| compound | symmetry | method | remark | magnetic moment [μB/atom] |
|---|---|---|---|---|
| ZnNi2O3(O2) | C2/m | DFT (r2SCAN) | the magnetic order is undecided | 0.25 |